Simulation summary

[HSE06] Sr6AgIn [C2/m], neutral H interstitial, 32-atom cell: DOS within ~0.4 eV of EF = 0.777 states/eV per atom